Within r2SCAN meta-GGA, the (101) facet of Cr2 O6 Re1 (space group P42/mnm) (thickness t = 8.0 Å) is found to have a valence band maximum below the vacuum level of 4.62 eV.

The (11-20) facet of ordered Ga0.25Al0.75P0.75As0.25 (space group P3m1) (thickness t = 3.9 Å) was studied in r2SCAN meta-GGA, where its valence band maximum below the vacuum level equals 6.08 eV.